DFT results

| Compound | Symmetry | System | Theory | Computed bandgap [eV] | measured |
|---|---|---|---|---|---|
| BP | #42 | - | M06-SX | 0.6 | BP (adamantine, F-43m): band gap = 2.0 eV (300 K) |
| La5NS4 | #139 | (110) surface plane, 8.6 Å thick | HISS | 0.0 | - |
| Cs2MgMnF6 | P4/mmm | - | HSE06 | 5.7 | - |
| In8Sn | #139 | (110) surface plane, 20.4 Å thick | MS-B86bl | 0.0 | - |